Relaxed structures from a DFT study of Na on Zn's site at the Zn core of the 30° Shockley partial in ZnTe (F-43m)

They can include metastable forms and reference structures, such as a clean host or a free molecule. Learned potentials proposed many of the starting structures, and made any amorphous part.

The defect in the dipole's cell (NaTe288Zn287, charge -1), relaxed in r2SCAN:
576
Lattice="23.1802 -21.2111 1.0321 21.8721 21.2111 -1.1864 0 0 17.2967" pbc="T T T"
Te 11.884 10.108 -0.56
Zn 29.386 11.076 -0.532
Te 29.391 13.695 -0.494
Te 16.928 6.589 -0.386
Zn 26.925 7.532 -0.412
Te 19.41 10.129 -0.381
Te 26.903 10.164 -0.433
Zn 14.385 10.987 -0.449
Zn 21.905 11.021 -0.377
Te 14.413 13.658 -0.443
Te 21.92 13.667 -0.355
Zn 16.924 14.533 -0.367
Zn 24.419 14.568 -0.386
Zn 24.516 3.984 -0.265
Te 24.451 6.625 -0.349
Zn 19.421 7.475 -0.349
Te 24.458 17.208 -0.313
Zn 19.502 18.092 -0.267
Zn 22.236 0.444 -0.066
Zn 29.67 0.505 -0.065
Te 27.243 -0.455 -0.05
Zn 14.738 0.341 0.004
Te 24.939 -3.98 0.128
Zn 19.891 -3.065 0.095
Te 17.427 -3.98 0.168
Zn 27.428 -3.112 0.159
Te 15.006 -7.511 0.347
Te 30.062 -7.497 0.292
Te 32.582 -3.917 0.281
Zn 32.563 -6.616 0.378
Zn 12.478 -3.079 0.353
Zn 10.019 -6.626 0.586
Te 10.002 -4.023 0.639
Zn 35.118 -3.143 0.648
Te 40.161 -4.019 0.74
Zn 5.091 -3.091 0.808
Te 35.354 -0.454 0.938
Te 42.815 -0.464 0.9
Te 5.179 -0.446 0.929
Zn 2.735 0.455 1.029
Zn 40.358 0.455 0.952
Te 40.551 3.092 1.175
Zn 5.515 3.972 1.279
Zn 35.686 4.102 1.326
Te 35.664 6.708 1.398
Zn 33.167 0.735 1.543
Zn 8.103 7.46 1.487
Te 10.691 2.971 1.57
Te 33.175 3.292 1.593
Zn 30.651 7.593 1.606
Te 30.642 10.208 1.615
Zn 13.171 3.895 1.724
Te 13.154 6.57 1.678
Te 28.191 6.656 1.745
Te 15.651 10.12 1.723
Zn 25.651 11.046 1.737
Zn 28.155 14.585 1.683
Zn 28.227 4.027 1.821
Te 20.699 6.612 1.822
Zn 15.65 7.455 1.761
Zn 23.183 7.502 1.811
Te 23.162 10.146 1.783
Zn 18.15 11.002 1.777
Te 18.172 13.659 1.795
Te 25.659 13.682 1.764
Zn 20.677 14.549 1.813
Te 18.284 3.08 1.883
Te 25.784 3.097 1.907
Zn 20.764 3.963 1.906
Te 20.727 17.197 1.885
Zn 23.235 18.106 1.862
Zn 11.174 0.299 1.983
Te 23.511 -0.437 2.11
Te 30.971 -0.439 2.125
Zn 18.5 0.437 2.104
Zn 25.971 0.458 2.089
Te 23.886 -11.104 2.237
Te 16.055 -0.471 2.172
Te 26.155 -18.113 2.286
Zn 21.19 -17.195 2.308
Zn 23.793 -13.698 2.33
Te 28.739 -3.97 2.345
Te 21.161 -3.916 2.256
Zn 16.176 -3.109 2.34
Zn 23.659 -3.088 2.273
Te 21.258 -14.562 2.397
Te 28.754 -14.58 2.408
Zn 18.732 -10.156 2.439
Zn 26.311 -10.183 2.375
Te 18.76 -7.504 2.409
Te 26.27 -7.507 2.393
Zn 21.241 -6.556 2.364
Zn 28.763 -6.649 2.439
Zn 31.24 -3.123 2.392
Zn 16.301 -13.642 2.476
Te 31.311 -11.073 2.512
Te 16.229 -11.02 2.483
Zn 13.763 -6.647 2.529
Te 13.72 -4.029 2.482
Zn 33.81 -10.202 2.616
Te 33.824 -7.514 2.564
Zn 11.272 -10.139 2.674
Te 11.268 -7.523 2.719
Zn 36.339 -6.675 2.745
Te 36.392 -3.999 2.814
Zn 8.81 -3.1 2.844
Te 6.306 -3.999 2.944
Zn 38.928 -3.129 2.907
Te 8.861 -0.477 3.082
Te 39.086 -0.467 3.099
Zn 6.44 0.479 3.084
Zn 36.653 0.493 3.127
Zn 44.07 0.46 3.075
Te 1.473 -0.454 3.175
Te 6.777 3.105 3.446
Zn 39.331 3.988 3.352
Te 36.826 3.108 3.462
Zn 9.365 3.916 3.643
Zn 34.425 7.587 3.585
Te 9.354 6.586 3.674
Zn 31.888 4.14 3.777
Te 31.92 6.74 3.753
Zn 11.871 7.433 3.82
Te 11.887 10.118 3.766
Zn 29.387 11.076 3.793
Te 29.391 13.697 3.83
Te 14.509 3.049 3.942
Te 16.932 6.599 3.941
Zn 26.926 7.533 3.912
Te 19.411 10.133 3.943
Te 26.904 10.165 3.891
Zn 14.388 10.991 3.876
Zn 21.906 11.023 3.947
Te 14.414 13.661 3.882
Zn 24.42 14.569 3.937
Te 29.493 3.137 3.991
Zn 16.992 3.943 4.027
Te 24.452 6.626 3.975
Zn 19.425 7.48 3.977
Te 21.92 13.669 3.969
Zn 16.925 14.534 3.958
Te 24.458 17.209 4.007
Te 22.049 3.089 4.084
Zn 24.515 3.986 4.06
Zn 19.502 18.092 4.058
Te 12.358 -0.499 4.311
Te 19.777 -0.438 4.278
Te 27.255 -0.425 4.274
Zn 14.793 0.421 4.322
Zn 22.24 0.446 4.258
Zn 29.683 0.522 4.26
Te 24.97 -3.92 4.449
Zn 19.91 -3.084 4.438
Te 22.404 -18.109 4.461
Zn 24.928 -17.204 4.454
Te 24.994 -14.564 4.533
Te 22.498 -7.273 4.523
Zn 24.995 -6.575 4.536
Te 17.443 -3.99 4.5
Zn 27.452 -3.074 4.48
Te 17.476 -14.605 4.623
Zn 19.968 -13.692 4.561
Zn 27.507 -13.691 4.571
Te 19.805 -11.107 4.6
Te 27.541 -11.032 4.588
Na 22.504 -10.14 4.557
Te 30.057 -7.508 4.617
Zn 17.511 -6.632 4.577
Te 32.58 -3.922 4.607
Zn 12.462 -3.108 4.634
Zn 30.047 -10.194 4.666
Zn 15.032 -10.147 4.684
Te 15.019 -7.522 4.68
Zn 32.556 -6.622 4.701
Te 12.524 -11.008 4.818
Zn 10.024 -6.644 4.905
Te 10.006 -4.033 4.976
Zn 35.115 -3.147 4.975
Te 40.162 -4.019 5.065
Zn 5.093 -3.092 5.125
Te 42.814 -0.464 5.225
Te 5.186 -0.448 5.235
Te 35.354 -0.458 5.27
Zn 2.74 0.457 5.342
Zn 40.357 0.454 5.28
Zn 10.048 0.298 5.405
Te 40.55 3.092 5.498
Zn 5.531 3.968 5.62
Zn 35.685 4.1 5.653
Te 35.664 6.706 5.728
Te 10.588 2.962 5.81
Zn 8.113 7.442 5.846
Zn 33.168 0.733 5.871
Te 33.176 3.29 5.922
Zn 30.652 7.594 5.932
Te 30.644 10.21 5.941
Te 13.129 6.518 6.002
Te 15.642 10.103 6.047
Zn 28.147 14.578 6.009
Zn 13.135 3.813 6.057
Zn 28.226 4.028 6.147
Te 20.701 6.612 6.147
Te 28.19 6.657 6.071
Zn 15.624 7.431 6.087
Zn 23.185 7.501 6.136
Te 23.161 10.144 6.107
Zn 18.143 10.993 6.101
Zn 25.649 11.041 6.061
Te 18.17 13.652 6.119
Te 25.653 13.675 6.088
Zn 20.675 14.547 6.137
Te 18.292 3.081 6.213
Te 25.783 3.097 6.233
Zn 20.77 3.964 6.233
Te 20.729 17.196 6.209
Zn 23.24 18.105 6.186
Te 23.508 -0.436 6.441
Te 30.971 -0.44 6.45
Zn 18.505 0.438 6.421
Zn 25.968 0.458 6.417
Te 16.06 -0.464 6.487
Te 26.164 -18.114 6.607
Zn 21.188 -17.195 6.633
Te 21.16 -3.918 6.635
Zn 16.164 -3.106 6.647
Zn 23.657 -3.089 6.593
Te 21.257 -14.562 6.705
Te 28.76 -14.584 6.737
Zn 23.791 -13.694 6.742
Te 18.76 -7.505 6.742
Te 26.271 -7.507 6.701
Zn 21.243 -6.564 6.685
Te 28.739 -3.97 6.667
Zn 31.241 -3.123 6.719
Zn 16.301 -13.645 6.799
Te 31.313 -11.084 6.846
Zn 18.725 -10.156 6.761
Zn 26.311 -10.183 6.788
Zn 13.762 -6.63 6.841
Zn 28.762 -6.648 6.759
Te 13.706 -4.013 6.798
Te 23.884 -11.101 6.881
Te 16.228 -11.023 6.864
Zn 33.808 -10.199 6.94
Te 33.823 -7.512 6.888
Zn 11.274 -10.134 6.999
Te 11.269 -7.518 7.048
Zn 36.339 -6.675 7.07
Te 36.391 -4.001 7.14
Zn 8.77 -3.065 7.147
Zn 38.927 -3.13 7.231
Te 6.288 -4.013 7.267
Te 39.086 -0.467 7.425
Zn 6.479 0.389 7.403
Zn 44.076 0.452 7.398
Te 1.484 -0.455 7.496
Te 8.872 -0.513 7.54
Zn 36.66 0.508 7.452
Zn 39.357 4.023 7.673
Te 6.764 3.05 7.781
Te 36.847 3.127 7.786
Zn 34.422 7.584 7.911
Zn 9.353 3.782 7.986
Te 9.366 6.503 8.014
Zn 31.881 4.133 8.103
Te 31.917 6.735 8.079
Zn 11.862 7.421 8.137
Te 11.883 10.107 8.086
Zn 29.387 11.076 8.118
Zn 26.925 7.533 8.238
Te 26.904 10.165 8.216
Zn 14.385 10.986 8.197
Te 14.413 13.657 8.205
Te 29.391 13.695 8.154
Te 14.494 3.01 8.268
Te 29.486 3.124 8.316
Zn 16.965 3.93 8.342
Te 16.928 6.59 8.261
Te 24.451 6.626 8.301
Zn 19.421 7.475 8.299
Te 19.41 10.129 8.266
Zn 21.905 11.021 8.27
Te 21.919 13.667 8.293
Zn 16.924 14.532 8.281
Zn 24.419 14.567 8.261
Te 24.459 17.206 8.334
Te 22.05 3.089 8.412
Zn 24.516 3.985 8.386
Zn 19.501 18.092 8.381
Te 12.341 -0.551 8.504
Te 27.242 -0.455 8.598
Te 19.765 -0.423 8.614
Zn 22.234 0.446 8.585
Zn 29.669 0.505 8.583
Zn 14.738 0.341 8.651
Te 22.406 -18.116 8.783
Zn 24.939 -17.249 8.789
Te 22.499 -7.508 8.847
Zn 24.993 -6.645 8.849
Te 17.427 -3.978 8.824
Te 24.939 -3.981 8.77
Zn 19.89 -3.062 8.778
Zn 27.427 -3.114 8.801
Te 17.524 -14.556 8.944
Te 25.02 -14.616 8.885
Zn 20.034 -13.66 8.872
Zn 27.52 -13.7 8.9
Te 20.03 -11.022 8.907
Te 27.593 -11.04 8.943
Zn 22.558 -10.172 8.908
Te 30.062 -7.498 8.94
Zn 17.499 -6.62 8.892
Te 32.584 -3.917 8.933
Zn 30.085 -10.177 9.003
Zn 15.004 -10.136 9.027
Te 15.007 -7.51 9.004
Zn 32.563 -6.616 9.027
Zn 12.478 -3.08 8.998
Te 12.511 -11.011 9.152
Zn 10.019 -6.627 9.233
Te 10.003 -4.024 9.286
Zn 35.119 -3.141 9.299
Te 40.161 -4.02 9.389
Zn 5.093 -3.096 9.454
Te 42.814 -0.463 9.548
Te 5.183 -0.453 9.575
Te 35.357 -0.45 9.592
Zn 40.358 0.458 9.601
Zn 2.737 0.439 9.68
Te 40.552 3.099 9.822
Zn 5.525 3.962 9.931
Zn 35.691 4.105 9.975
Te 35.676 6.713 10.05
Zn 8.115 7.453 10.139
Zn 33.166 0.734 10.195
Te 10.693 2.969 10.215
Te 33.18 3.292 10.245
Te 13.156 6.57 10.323
Zn 30.65 7.59 10.257
Te 30.639 10.206 10.268
Zn 28.155 14.583 10.331
Zn 13.173 3.895 10.371
Te 28.189 6.651 10.395
Zn 15.651 7.456 10.408
Te 15.654 10.121 10.369
Te 23.16 10.145 10.431
Zn 18.152 11.002 10.424
Zn 25.648 11.046 10.384
Te 18.173 13.658 10.443
Te 25.658 13.681 10.412
Te 18.281 3.084 10.535
Zn 28.223 4.022 10.472
Te 20.697 6.612 10.471
Zn 23.182 7.502 10.46
Zn 20.677 14.548 10.461
Te 20.725 17.196 10.533
Zn 23.235 18.099 10.51
Zn 11.175 0.298 10.63
Te 25.781 3.087 10.557
Zn 20.762 3.963 10.556
Zn 25.965 0.447 10.738
Te 16.052 -0.468 10.822
Te 23.506 -0.453 10.761
Te 30.969 -0.441 10.773
Zn 18.495 0.444 10.761
Te 26.167 -18.133 10.945
Te 21.173 -3.975 10.931
Zn 23.656 -3.105 10.915
Zn 21.193 -17.204 10.954
Te 21.255 -14.563 11.033
Zn 23.772 -13.687 11.023
Te 26.27 -7.506 11.031
Zn 21.249 -6.627 11.001
Te 28.733 -3.975 10.992
Zn 16.169 -3.106 10.988
Zn 31.237 -3.124 11.041
Te 28.768 -14.591 11.06
Zn 16.314 -13.639 11.119
Te 23.787 -11.038 11.08
Zn 26.29 -10.169 11.07
Zn 18.793 -10.142 11.07
Te 18.754 -7.501 11.058
Zn 28.772 -6.65 11.085
Te 13.715 -4.026 11.132
Te 31.33 -11.079 11.171
Te 16.286 -11.015 11.159
Te 33.827 -7.513 11.213
Zn 13.759 -6.642 11.178
Zn 33.826 -10.201 11.268
Zn 11.266 -10.138 11.332
Te 11.266 -7.523 11.37
Zn 36.342 -6.674 11.394
Te 36.393 -3.998 11.463
Zn 8.81 -3.102 11.491
Te 6.306 -4.003 11.592
Zn 38.929 -3.127 11.555
Te 8.863 -0.48 11.729
Te 39.089 -0.464 11.748
Zn 6.441 0.472 11.732
Zn 44.069 0.456 11.723
Te 1.47 -0.462 11.823
Zn 36.662 0.51 11.776
Zn 39.358 4.024 12
Te 6.787 3.096 12.095
Te 36.848 3.13 12.11
Zn 34.428 7.587 12.234
Zn 9.373 3.91 12.291
Te 9.365 6.58 12.323
Zn 31.883 4.135 12.426
Te 31.922 6.737 12.402
Te 11.902 10.116 12.415
Zn 29.378 11.076 12.441
Zn 11.88 7.431 12.469
Te 26.898 10.162 12.539
Zn 14.399 10.992 12.525
Te 14.417 13.662 12.53
Te 29.388 13.696 12.48
Te 14.508 3.051 12.591
Te 29.488 3.125 12.64
Te 16.931 6.603 12.59
Te 24.449 6.621 12.623
Zn 19.424 7.481 12.626
Zn 26.922 7.53 12.56
Te 19.411 10.133 12.592
Zn 21.906 11.023 12.596
Te 21.92 13.669 12.617
Zn 16.928 14.535 12.606
Zn 24.42 14.568 12.586
Te 22.047 3.081 12.732
Zn 16.989 3.949 12.677
Zn 24.513 3.98 12.708
Te 24.458 17.207 12.656
Zn 19.503 18.093 12.706
Te 19.777 -0.452 12.926
Te 27.24 -0.455 12.923
Zn 22.238 0.437 12.906
Zn 29.668 0.505 12.907
Te 12.356 -0.497 12.959
Zn 14.79 0.423 12.972
Te 22.406 -18.111 13.109
Zn 24.932 -17.223 13.102
Te 17.438 -3.99 13.149
Te 24.938 -3.98 13.098
Zn 19.909 -3.099 13.085
Zn 27.427 -3.112 13.127
Te 25.008 -14.577 13.181
Zn 20.033 -13.666 13.207
Zn 27.526 -13.704 13.22
Te 20.023 -11.025 13.239
Te 27.555 -11.042 13.237
Zn 22.528 -10.151 13.208
Te 22.499 -7.499 13.179
Zn 17.502 -6.627 13.226
Zn 24.998 -6.64 13.185
Te 17.524 -14.555 13.27
Zn 30.066 -10.191 13.315
Zn 15.042 -10.144 13.334
Te 15.014 -7.52 13.329
Te 30.06 -7.508 13.266
Te 32.581 -3.92 13.255
Zn 12.456 -3.105 13.282
Zn 32.562 -6.621 13.35
Te 12.534 -11.008 13.467
Zn 10.02 -6.642 13.553
Te 10.001 -4.032 13.626
Zn 35.117 -3.142 13.622
Te 40.163 -4.017 13.713
Zn 5.094 -3.098 13.773
Te 5.19 -0.455 13.884
Te 35.357 -0.45 13.914
Te 42.813 -0.463 13.874
Zn 40.358 0.459 13.927
Zn 2.743 0.442 13.987
Zn 10.046 0.297 14.054
Te 40.551 3.099 14.148
Zn 5.54 3.959 14.265
Zn 35.692 4.105 14.3
Te 35.677 6.713 14.374
Zn 33.167 0.735 14.517
Te 10.589 2.96 14.462
Zn 8.125 7.437 14.492
Te 33.18 3.293 14.569
Zn 30.648 7.592 14.577
Te 30.637 10.208 14.585
Zn 13.135 3.812 14.707
Te 13.13 6.518 14.653
Te 28.188 6.652 14.717
Zn 15.625 7.432 14.738
Te 15.645 10.104 14.698
Zn 25.647 11.041 14.71
Te 25.652 13.675 14.737
Zn 28.145 14.578 14.659
Zn 28.222 4.022 14.794
Te 20.7 6.611 14.795
Zn 23.184 7.5 14.783
Te 23.159 10.143 14.755
Zn 18.144 10.994 14.751
Te 18.171 13.653 14.768
Zn 20.676 14.547 14.786
Zn 23.241 18.106 14.835
Te 18.29 3.082 14.858
Te 25.78 3.088 14.88
Zn 20.769 3.963 14.88
Te 20.729 17.197 14.858
Te 16.058 -0.463 15.135
Te 23.506 -0.453 15.087
Te 30.97 -0.441 15.097
Zn 18.502 0.439 15.061
Zn 25.965 0.447 15.065
Te 26.175 -18.13 15.245
Zn 23.657 -3.104 15.247
Zn 21.191 -17.203 15.283
Zn 23.77 -13.684 15.344
Te 23.787 -11.036 15.336
Zn 21.25 -6.626 15.35
Te 21.174 -3.975 15.256
Te 28.733 -3.973 15.316
Zn 16.158 -3.105 15.297
Te 21.254 -14.562 15.363
Te 28.774 -14.593 15.382
Zn 26.29 -10.167 15.39
Zn 18.794 -10.142 15.42
Te 18.755 -7.501 15.389
Te 26.27 -7.504 15.36
Zn 28.771 -6.648 15.409
Te 13.7 -4.009 15.445
Zn 31.238 -3.124 15.365
Zn 16.315 -13.641 15.451
Te 31.334 -11.088 15.484
Te 16.288 -11.017 15.484
Te 33.826 -7.511 15.537
Zn 13.755 -6.625 15.49
Zn 33.825 -10.197 15.585
Zn 11.264 -10.133 15.638
Te 11.265 -7.517 15.694
Zn 36.341 -6.673 15.717
Te 36.393 -3.998 15.786
Zn 8.768 -3.065 15.797
Te 6.287 -4.013 15.918
Zn 38.928 -3.128 15.879
Zn 44.076 0.454 16.046
Te 1.484 -0.454 16.144
Te 39.087 -0.466 16.071
Zn 6.477 0.389 16.054
Zn 36.661 0.51 16.1
Te 8.871 -0.513 16.19
Zn 39.358 4.024 16.328
Te 6.763 3.05 16.433
Te 36.847 3.128 16.435
Zn 9.353 3.782 16.637
Zn 34.421 7.584 16.555
Zn 31.88 4.134 16.748
Te 9.366 6.503 16.666
Te 31.916 6.736 16.723
Zn 11.861 7.421 16.787
Te 14.494 3.01 16.918
Te 29.486 3.124 16.962
Zn 16.966 3.929 16.991
Te 22.05 3.088 17.057
Te 12.34 -0.55 17.154
Te 19.766 -0.427 17.243
Te 22.406 -18.115 17.432
Zn 24.939 -17.247 17.405
Te 25.02 -14.614 17.472
Zn 20.035 -13.659 17.544
Zn 27.52 -13.698 17.533
Te 27.595 -11.038 17.528
Zn 22.56 -10.169 17.509
Te 22.499 -7.505 17.512
Zn 24.994 -6.643 17.521
Te 17.525 -14.556 17.598
Te 20.033 -11.021 17.573
Zn 30.087 -10.175 17.618
Zn 15.002 -10.137 17.637
Zn 17.498 -6.622 17.56
Te 12.508 -11.011 17.779
